Computed values

r²SCAN+rVV10 predicts that Ga2Te3 in Cc has a bulk modulus of 31 GPa.